First-principles data

r²SCAN gives Mn6Al2GaB6 (C2/m) (remark: doubtful: it includes the strain energy of another functional's geometry) an alloy formation enthalpy from the Cmmm parent compounds Mn2AlB2 and Mn2GaB2 of 2.065 meV per atom.